Calculated properties

Task: estimate the r2SCAN on r2SCAN+rVV10 geometries result for an N atom (bonded to N and O) of intact adsorbed N2O on clean β-Si3N4(0001) surface (adsorbed at a surface density of 0.67 × 10¹⁴ per cm²) (remark: the surface is metastable, as it has a lower form).
Answer: N Bader charge (ground state) 0.23 e

Task: estimate the r2SCAN on r2SCAN+rVV10 geometries result for a surface N atom (bonded to 3 Ga, and to C of the adsorbate; 0.1 Å above the adsorbate-free surface's top heavy atom) beside reacted hexafluoroacetylacetone (enol) (split into C5HF6O2 (on Ga and N) and H (on N)) on pristine GaN(10-10) (adsorbed at a surface density of 1.01 × 10¹⁴ per cm²) (remark: other products may be lower).
Answer: N Bader charge (ground state) -1.38 e and q_Bader(N) with the core hole (hole charge included) -1.23 e

Q: What does r2SCAN on r2SCAN+rVV10 geometries give for an N atom (bonded to 2 H and C, and to Zr of the surface; donating an H bond to O) of intact adsorbed BuNH2 on hydroxylated (-111) face of monoclinic-phase ZrO2 bearing 4.5 bridging OH groups per square nanometer (adsorbed at a surface density of 0.75 × 10¹⁴ per cm²) (remark: a bond of the surface opens)?
A: The N Bader charge (ground state) is -1.27 e, the q_Bader(N) with the core hole (hole charge included) is -1.26 e and the number of electrons gained by the adsorbate on core-hole formation from Bader analysis, which overestimates the charge transfer is 0.19.